PBEsol gives a lithium substitutional on sodium (LiNa) in NaCaHSiO4 (P21) (substituted fraction x = 1/4) a calculated widest gap near the Fermi level of 4.635 eV and a calculated gap between filled and empty levels of 4.635 eV. LDA gives Sn3Si15Ge17Sb (R3m) (remark: doubtful) a largest spin moment on one atom of 0.000 μB. PBEsol predicts that a neutral Ta vacancy in Hf2TaNbC4 (P2/m) (32-atom cell, from the pure elements) has a formation energy of 6.86 eV. r2SCAN predicts that Na4SiGeS5O (Cm) (remark: doubtful: it includes the strain energy of another functional's geometry) has an energy of mixing from Na4SiGeO6 and Na4SiGeS6 in the Cm structure of -12.02 meV/atom. LDA predicts that Ge2NBr (Pmn21) has a volume of 17.9 Å³/atom. PBEsol predicts that a (11-20)-oriented surface of ordered In0.8Ga0.2P0.6Sb0.4 (R3m) (film thickness 8.5 Å) has an electron affinity of 3.98 eV. PBEsol gives a (001)-oriented surface of pyrite PdSe2 (film thickness 15.8 Å) a surface energy of 0.37 J/m2. PBEsol gives IrCo2NiSi4 (Pm) a lattice constant a of 5.289 Å, a lattice constant b of 3.106 Å and a lattice constant c of 5.924 Å. PBEsol gives Hf2ZrC2N (P2/m) a formation energy of -1.38 eV/atom. PET-OMat-S (machine-learned potential) predicts that CoNi2Si6 (Immm) has a volume of 13.0 Å³/atom. LDA predicts that the neutral selenium self-interstitial (Se_i) in SnSSe (I41md) (24-atom simulation cell, with respect to the elemental phases) has a formation energy of 1.18 eV. PBE+D3 predicts that NaLiS (F-43m) has a longitudinal speed of sound in a polycrystal of 5.679 km/s, a transverse speed of sound in a polycrystal of 3.065 km/s and an elastic Debye temperature of 380.7 K. PBE+D3(BJ) predicts that a magnesium substitutional on lithium (MgLi) in ordered Na0.5Li0.5Ba0.75Sr0.25H3 (P-4m2) (substituted fraction x = 1/4) (remark: doubtful) has a net spin moment of the cell of 0.307 μB and a largest spin moment on one atom of 0.007 μB. r2SCAN predicts that a neutral vacancy on the antimony sublattice (VSb) (site 2 of 3) in BiSb3Te6 (Cm) (calculated in a cell of 30 atoms) has a density of states within about 0.4 eV of the Fermi level of 0.191 states/eV per atom. r2SCAN gives a (11-20)-oriented surface of wurtzite HgSe (P63mc) (film thickness 6.6 Å) an ionization energy of 5.77 eV. Experimentally, HgSe (F-43m) has an ionisation energy of 5.8 eV (photoelectric threshold). rSCAN gives a neutral vacancy on the lithium sublattice (VLi) (13-fold site) in Li15Si4 (I-43d) (calculated in a cell of 38 atoms) (remark: doubtful) a density of states within about 0.4 eV of the Fermi level of 0.284 states/eV per atom.